Simulation summary

rigid-ion Morse (force field) gives NiZn5O6 [P3m1] (+1% biaxial strain in the (0001) plane) a volume of 12 Å³ per atom. DFT-PBE gives Sn4TeS3Se4 [P3m1, #156] (remark: doubtful: it includes the strain energy of another functional's geometry) a formation energy of -0.3 eV per atom. WC gives ScAlO3 [I4/mcm] (at 16 GPa) (remark: doubtful) a hole mass (harmonic mean over directions) of 1.097 m_e. PET-OMat-S (machine-learned potential) gives TiNb2CN2 [P-6m2] an elastic constant C44 of 125.9 GPa, a Poisson's ratio (Hill average) of 0.250, a longitudinal speed of sound in a polycrystal of 8.424 km/s, a transverse speed of sound in a polycrystal of 4.866 km/s and an elastic Debye temperature of 724.6 K. rev-vdW-DF2 gives Ge2Si [I-4m2, #119] (under biaxial strain of +2% in the (110) plane) (remark: doubtful: the gap is so narrow that the bands may be inverted) a hole mass (harmonic mean over directions) of 0.048 m_e. PET-OMAD-S (machine-learned potential) predicts that HfOsSi [P-62m] (+1.2% uniaxial strain along [11-20]) has an energy relative to the unstrained cell of 1.801 meV/atom and a uniaxial stress, positive in tension of 3.208 GPa. DFT-PBE predicts that In3PAsSb [P3m1, #156] has a lowest optical phonon at the zone centre (negative if imaginary) of 32.37 cm⁻¹. PET-OMat-S (machine-learned potential) predicts that MgAl2CGe [P3m1] (+2.4% uniaxial strain along [0001]) has an energy relative to the unstrained cell of 1.900 meV/atom and a uniaxial stress, positive in tension of 1.683 GPa. DFT-PBE predicts that rhombohedral bismuth ferrite (+1% [11-20] uniaxial strain, lateral dimensions fixed) (remark: not the ground state) has a magnetic moment of 0.8 μB per atom. In the lab, BiFeO3 (perovskite) shows a saturation moment per atom of 0.01 μB (in a saturating field, 5 K, weak ferromagnetism of canted antiferromagnet, epitaxial film, SQUID magnetometry). MS2 gives WMoSe2Te2 [P3m1, #156] (under biaxial strain of +2% in the (0001) plane) a calculated band gap of 0.5 eV. DFT (LDA) gives CuH4CoO4 [P-1] (+1.6% uniaxial strain along [100]) a magnetic moment of 0.3 μB per atom. DFT-PBEsol gives Au2BiSn [P-6m2, #187] an elastic constant C33 of 158.4 GPa, an elastic constant C44 of 24.81 GPa, a Drude plasma energy (mean over directions) of 7.198 eV, a Drude plasma energy (in the basal plane) of 7.507 eV, a Drude plasma energy (along c) of 6.535 eV and a resistivity times mean free path, ρλ (mean over directions) of 10.92 10⁻¹⁶ Ω m². PW91 gives GaIn2 [P-3m1, #164] a volume of 25 Å³ per atom. rev-vdW-DF2 predicts that Mn2SeTe [P4mm] has a volume of 20 Å³ per atom. SevenNet-l3i5 (machine-learned potential) predicts that Hf4CrCN4 [R3m] has a shear modulus (Hill average) of 71.21 GPa, a Young's modulus (Hill average) of 193.8 GPa, an elastic constant C11 of 368.5 GPa, an elastic constant C12 of 215.0 GPa, an elastic constant C13 of 170.2 GPa and an elastic constant C33 of 283.4 GPa. PET-MAD-S 1.6 (machine-learned potential) predicts that WC-type hafnium nitride (at p = 5 GPa) has an enthalpy relative to the P63/mmc structure of 361.4 meV/atom. DFT-r2SCAN gives Y3InN4 [R-3m] (at 20 GPa) a calculated band gap of 1.2 eV. DFT-PBE gives a 2D slab of Bi2SeTe2 (uniaxial strain of -2% in the sheet plane, transverse to the shortest primitive vector) a mean distance to the nearest neighbour of 3.028 Å, a height between the outermost atoms of 7.492 Å, a shortest distance from Bi to its first shell of neighbours of 2.881 Å, a longest distance from Bi to its first shell of neighbours of 3.275 Å and a transverse strain in the plane of 0.601 %. DFT-r2SCAN gives CsCu2Cl3 [Cmcm, #63] (under biaxial strain of +4.5% in the (001) plane) a longest distance from Cs to its first shell of neighbours of 3.624 Å and a strain normal to the (001) plane of -3.256 %. PBE+D3(BJ) gives Ag3AuI4 [P3m1, #156] (under biaxial strain of -1% in the (0001) plane) an energy relative to the unstrained cell of 1.124 meV/atom and a mean in-plane stress, positive in tension of -0.583 GPa. DFT-PBE predicts that TaNb5P6 [Imm2] has a density of states within about 0.4 eV of the Fermi level of 0.257 states/eV per atom. PET-OMat-S (machine-learned potential) predicts that W2TeS6O3 [Cmmm, #65] has a bulk modulus of 72 GPa. DFT-PBE gives WMoN2 [Cc, #9] (remark: doubtful: it includes the strain energy of another functional's geometry) a formation energy of -0.3 eV per atom. DFT-PBEsol gives BaSrSb4O12 [P2/m, #10] a lattice constant a of 5.305 Å, a lattice constant b of 9.192 Å, a lattice constant c of 5.583 Å, a density of 5.513 g/cm³, a mean distance to the nearest neighbour of 2.066 Å and a β of the conventional cell of 90.06 °.